r2SCAN meta-GGA predicts that Sr2ZnUO6 (P21/c) (elements: metals) has a lowest antisite pair formation energy of 1.93 eV. r2SCAN meta-GGA predicts that MnNiSi (F-43m) (elements: metals) has a lowest antisite pair formation energy of 1.33 eV. r2SCAN meta-GGA predicts that A15 V3Sb (Pm-3n) has a lowest antisite pair formation energy of 3.22 eV. r2SCAN meta-GGA gives MgHfO3 (R-3) (elements: metals) a lowest antisite pair formation energy of 0.49 eV. r²SCAN+rVV10 gives GeOsSe (P2<sub>1</sub>/c) a lowest antisite pair formation energy of 5.21 eV. r2SCAN meta-GGA gives MoIr<sub>2</sub> (C2/c) (elements: metals) a lowest antisite pair formation energy of -0.02 eV. r2SCAN meta-GGA gives Ba3Au2 (R-3) (remark: another defect is cheaper) a lowest antisite pair formation energy of 1.43 eV. r2SCAN meta-GGA gives FeCoP (F-43m) (elements: metals) a lowest antisite pair formation energy of 0.93 eV.